First-principles data

HSE predicts that the (11-20) surface of TlCoBiCl6 [P312] (10.0 Å film) has an electron affinity of 3.7 eV.
r2SCAN+D3(BJ)-ATM gives Ag substituting for Rh in Ir5Rh [Amm2] (1 in 6) a density of states within about 0.4 eV of the Fermi level of 1.195 states/eV per atom.
GGA-PBEsol gives neutral H$_{\mathrm{i}}$ in strontium iridium rhodium oxide SrIrRhO$_6$ [No. 149] (periodic cell with 27 atoms) a density of states within about 0.4 eV of the Fermi level of 0.658 states/eV per atom, a spin polarisation near the Fermi level of 3.86 %, a net spin moment of the cell of 3.074 μB and a largest spin moment on one atom of 0.444 μB.
HSE gives the (110) surface plane of cesium oxide CsO [No. 64] (13.3 Å thin film) an electron affinity of 0.6 eV.
r²SCAN gives neutral Vac$_{\mathrm{In}}$ in InNb$_4$C$_2$O [No. 187] (periodic cell with 32 atoms) a mean outward shift of the defect site's first shell of neighbours of -0.010 Å and a largest shift of a host atom of 0.151 Å.
r²SCAN predicts that Sn substituting for Ga in Ca2GaAl2 [C2/m] (1 in 6) has a density of states within about 0.4 eV of the Fermi level of 0.391 states/eV per atom.
LDA gives the (001) surface plane of manganese germanide Mn$_2$Ge [No. 139] (12.3 Å thin film) a magnetic moment of 1.0 μB per atom.
HSE predicts that intermetallic Pt$_4$LiCu$_{11}$ [No. 40] (well-separated dopants) has a density of states within about 0.4 eV of the Fermi level of 0.249 states/eV per atom.
PET-OMAD-S (machine-learned potential) predicts that the hafnium palladium silicide HfPdSi$_2$ [No. 26] (remark: without LO-TO splitting) has a highest zone-center phonon of 352 cm⁻¹.
GGA-PBEsol predicts that Cd$_{\mathrm{Ag}}$ in silver mercury gallium sulfide AgHg$_2$GaS$_4$ [No. 121] (sublattice concentration 1/4) has a substitution energy of -0.2 eV.
HSE gives the (10-10) surface plane of intermetallic CaPd$_2$NiGa$_4$ [No. 166] (6.0 Å thin film) a density of states within about 0.2 eV of the Fermi level of 0.352 states/eV per atom.
LDA predicts that the (110) surface of Hf2Nb2Zn [I4/mmm] (9.4 Å film) (remark: doubtful: it includes the strain energy of another functional's geometry) has a surface energy of 2.1 J/m².
r²SCAN gives a neutral P vacancy (next to 3 Ga and 1 In) in InGa5P3As3 [Pmm2] (24-atom cell) (remark: doubtful) a net spin moment of the cell of 0.444 μB and a largest spin moment on one atom of 0.052 μB.
rMS-RPBEl predicts that a two-dimensional structure of tin arsenide SnAs [No. 160] (2-layer-thick film) has an electron affinity of 4.2 eV.
GGA-PBEsol predicts that the aluminum indium oxide Al$_3$In$_5$O$_{12}$ [No. 44] has a transverse speed of sound in a polycrystal of 2.943 km/s and an elastic Debye temperature of 434.4 K.
r2SCAN-L predicts that neutral Cu$_{\mathrm{Pd}}$ (12-fold site) in palladium copper arsenide Pd$_5$CuAs [No. 123] (28-atom supercell, referenced to the pure elements) (remark: doubtful: it includes the strain energy of another functional's geometry) has a formation energy of 0.0 eV.